Computed values

When GaSnO2 (R-3m) is calculated with LDA, the DOS within ~0.2 eV of E<sub>F</sub> is 0.101 states/eV per atom.
When CNH<sub>6</sub>F (R3m, no. 160) (+1% biaxial strain in the (0001) plane) is calculated with HSE06+D3, the calculated direct band gap is 8.463 eV, the strain energy per atom is 0.133 meV atom⁻¹ and the mean in-plane stress σ<sub>∥</sub> (positive = tensile) is 0.460 GPa.
We ran r2SCAN on SnGeSi<sub>4</sub> (Imm2, no. 44) and found that its calculated direct band gap is 0.487 eV.
We ran MACE-MPA-0 (machine-learned potential) on PdNi2Tl (P4/mmm) and found that its bulk elastic modulus is 123 GPa.
We ran BEEF-vdW on Li<sub>2</sub>BaO<sub>2</sub> (P-3m1, no. 164) (remark: without LO-TO splitting) and found that its ω<sub>max</sub>(Γ) is 547 cm^-1.
When Ta3TiMo2 (P4/mmm) is calculated with optB88-vdW, the formation enthalpy is -0.11 eV atom⁻¹.
When SnHfO<sub>3</sub> (R3m, no. 160) is calculated with PET-MAD-S 1.6+D3(BJ) (machine-learned potential), the bulk elastic modulus is 132 GPa.
When WRu<sub>2</sub>Ni (P4/mmm, no. 123) (+2% uniaxial strain along [001]) is calculated with MACE-MPA-0 (machine-learned potential), the strain energy per atom is 3.420 meV atom⁻¹ and the uniaxial stress (+ tensile, − compressive) is 4.077 GPa.
We ran r2SCAN on MgHfPd<sub>2</sub> (Fm-3m, no. 225) and found that its average volume per atom is 17.0 Å3/atom.
When CaYCdAg (F-43m, no. 216) is calculated with TPSS, the formation enthalpy is -0.28 eV atom⁻¹.
When AgPdGa (P-6m2) is calculated with HSE06 (remark: without LO-TO splitting), the ω<sub>max</sub>(Γ) is 209 cm^-1.
When Ta4NbW (C2/m) (-1.6% biaxial strain in the (010) plane) is calculated with PET-OMAD-S (machine-learned potential) (remark: without LO-TO splitting), the ω<sub>max</sub>(Γ) is 202 cm^-1.
When Ba<sub>2</sub>InO<sub>3</sub>Br (P4/nmm, no. 129) (+2% biaxial strain in the (001) plane) is calculated with PET-OMat-S (machine-learned potential), the average volume per atom is 21.5 Å3/atom.
When InAl<sub>3</sub>N<sub>2</sub>As<sub>2</sub> (P3m1, no. 156) is calculated with r2SCAN (remark: without LO-TO splitting), the ω<sub>max</sub>(Γ) is 688 cm^-1.
We ran PBEsol on Mg<sub>3</sub>HfTi<sub>2</sub>Zr<sub>3</sub>Pd<sub>3</sub> (Cmm2, no. 35) (remark: doubtful: it relaxed to a cell whose proportions differ from the given one's by over 8%) and found that its formation enthalpy is -0.37 eV atom⁻¹.
When GaBr<sub>2</sub>I (P-1, no. 2) (at 4 GPa) is calculated with LDA, the average volume per atom is 26.7 Å3/atom.